Calculated properties

When Cl at the O position (Cl<sub>O</sub>) (next to 2 Zr) in Ba<sub>3</sub>O<sub>9</sub>TaZr<sub>2</sub> (P-3m1, No. 164) (1 in 18) is calculated with r2SCAN, the lattice constant a is 5.937 Å, the lattice constant c is 7.331 Å, the mean distance from the doped site to its 2 nearest neighbours is 2.507 Å and the change in volume per atom is 3.413 %. When Na at the Rb position (Na<sub>Rb</sub>) in F<sub>6</sub>HfRb<sub>2</sub> (P-3m1, No. 164) (1 in 6) is calculated with r2SCAN0, the calculated widest gap near the Fermi level is 10.63 eV and the calculated gap between filled and empty levels is 10.63 eV. When Co<sub>2</sub>Lu<sub>4</sub>Mg<sub>3</sub> (P2/m, No. 10) is calculated with PBEsol, the volume is 22 Å³/atom. When Rh at the Cu position (Rh<sub>Cu</sub>) in chalcopyrite CuGaSe<sub>2</sub> (1 in 8) is calculated with r2SCAN, the net spin moment of the cell is 2 μB and the largest spin moment on one atom is 1.181 μB. When BaF<sub>6</sub>Os (R-3, No. 148) is calculated with PBEsol, the elastic constant C11 is 50.05 GPa, the elastic constant C12 is 22.76 GPa, the elastic constant C13 is 18.46 GPa, the elastic constant C33 is 78.76 GPa, the elastic constant C44 is 5.88 GPa and the largest spin moment on one atom is 1.151 μB. We ran r2SCAN+rVV10 on a neutral missing Ni atom (v<sub>Ni</sub>) (site 2 of 4) in Ni<sub>9</sub>SbZn<sub>2</sub> (P4/mmm, No. 123) (48-atom cell, from the pure elements) (remark: doubtful: it includes the strain energy of another functional's geometry) and found that its formation energy is 1.6 eV. When Fe<sub>4</sub>NiPt (Pmmm, No. 47) is calculated with HSE06 (remark: doubtful: it includes the strain energy of another functional's geometry), the formation energy is -0.2 eV/atom. When Co<sub>2</sub>GeSc<sub>2</sub>Si (P4mm, No. 99) is calculated with r2SCAN+rVV10, the density of states within about 0.4 eV of the Fermi level is 0.600 states/eV per atom. When Ir at the vanadium position (Ir<sub>V</sub>) in scheelite-type LuO<sub>4</sub>V (I4<sub>1</sub>/a, No. 88) (1 in 4) is calculated with r2SCAN+D3(BJ)-ATM, the substitution energy is 8.1 eV. We ran HSE06+D3(BJ) on a 2D sheet of Mo<sub>2</sub>S<sub>6</sub>W (Cm, No. 8) (1 layer) and found that its electron effective mass is 0.35 m_e. When Bi<sub>3</sub>S<sub>4</sub>Sb<sub>3</sub>Te<sub>5</sub> (P1, No. 1) is calculated with sX-LDA, the calculated smallest direct gap is 0.817 eV. When a 2D sheet of Mo<sub>4</sub>S<sub>5</sub>Se<sub>2</sub>Te (Pm, No. 6) (1 layer) is calculated with rVV10, the formation energy is -0.7 eV/atom.